| Compound | Space group | Method | Result |
|---|---|---|---|
| SrZrTeO₆ | P312, no. 149 | HSE06 | calculated smallest direct gap 4.62 eV |
| ScMo₂O₆ | P2₁/c, no. 14 | HSE06 | calculated smallest direct gap 1.19 eV; mass density 5.43 g cm⁻³; signed distance to the hull of all other phases (positive above) 49 meV atom⁻¹ |
| CdAlSbSe | R3m | r2SCANh | calculated smallest direct gap 1.38 eV; mass density 4.90 g cm⁻³; signed distance to the hull of all other phases (positive above) -29 meV atom⁻¹ |
| Ag2InGaO4 | P-3m1 | HSE06 | calculated smallest direct gap 2.76 eV; calculated band gap with SOC 1.75 eV; mass density 7.19 g cm⁻³; signed distance to the hull of all other phases (positive above) 48 meV atom⁻¹ |
| TeS2 | R-3m | HSE06 | calculated smallest direct gap 0.89 eV |
| Hf₃SnO₈ | P2, no. 3 | HSE06 | calculated smallest direct gap 5.65 eV; calculated band gap with SOC 5.52 eV; mass density 8.90 g cm⁻³; signed distance to the hull of all other phases (positive above) 31 meV atom⁻¹ |
| Ba₄Ti₃O₁₀ | Fmm2, no. 42 | r²SCAN | calculated smallest direct gap 2.98 eV |
| Sr₂Bi₂Te₅ | P3̄m1, no. 164 | HSE06 | calculated smallest direct gap 1.08 eV |